Simulation summary

Compound & Space group & Case & Theory & Remark & Result \\
\hline
gallium aluminum nitride GaAl$_4$N$_5$ & I$\bar{4}$ & +2% uniaxial strain along [110] & GGA-PBEsol & - & minimum optical phonon frequency ω$_{min}$ at the Γ point (imaginary modes negative) 244.2 1/cm; average ε$_∞$ 4.865; n$_∞$ (orientational average) 2.206 \\
TiAu$_2$ intermetallic & P6/mmm & - & GGA-PBEsol & - & minimum optical phonon frequency ω$_{min}$ at the Γ point (imaginary modes negative) 29.34 1/cm \\
In4Al3P6Sb & R3m & - & PET-OMAD-S (machine-learned potential) & - & minimum optical phonon frequency ω$_{min}$ at the Γ point (imaginary modes negative) 29.31 1/cm \\
In$_3$Al$_2$P$_3$Sb$_2$ & Imm2 & - & PET-OMat-S (machine-learned potential) & - & minimum optical phonon frequency ω$_{min}$ at the Γ point (imaginary modes negative) 42.25 1/cm \\
niobium cobalt silicide Nb$_2$Co$_4$Si$_3$ & P$\bar{3}$m1 & - & SevenNet-l3i5 (machine-learned potential) & doubtful: it relaxed to a cell whose proportions differ from the given one's by over 8% & minimum optical phonon frequency ω$_{min}$ at the Γ point (imaginary modes negative) -79.74 1/cm \\
palladium germanide Pd$_2$Ge$_3$ & P6$_3$/mmc & - & r²SCAN & - & minimum optical phonon frequency ω$_{min}$ at the Γ point (imaginary modes negative) 29.17 1/cm \\
C$_6$H$_{13}$ClN$_2$ & Cmc2$_1$ & at 1 GPa & r2SCAN+D3(BJ) & - & minimum optical phonon frequency ω$_{min}$ at the Γ point (imaginary modes negative) 42.24 1/cm \\
Sc$_4$AgNi$_2$Zn intermetallic & R$\bar{3}$m & - & GGA-PBEsol & - & minimum optical phonon frequency ω$_{min}$ at the Γ point (imaginary modes negative) 65.41 1/cm \\